crystal & symmetry & system & functional & calculated smallest direct gap [eV] & expt. \\
\hline
Na2InGaS4 & I-4 & - & DFT-HSE06 & 3.366 & - \\
cuprite (copper(I) oxide) & - & +3% uniaxial strain along [110] & B3LYP & 2.474 & unstrained Cu2O (Pn-3m): band gap = 2.2 eV (direct) \\